First-principles data

Compound  Space group  Functional  Shear modulus [GPa]  E-modulus [GPa]  Poisson's ratio (μ)  ρ [g/cm3]  Bulk modulus [GPa]  Universal anisotropy index A^U
Ag1 Ga4 Mg5  P4/mmm  r²SCAN  11.6  32.6  0.40  4.56  56.6  20
Ag4 Pd1 Pt4  I4/mmm  r²SCAN  50.9  139  0.36  15.2  168  1.1